Computed values

* CdZn3Se2Te2 (No. 160), (11-20) surface plane, 8.4 Å thick: r2SCAN+D4 surface energy 0.40 J/m2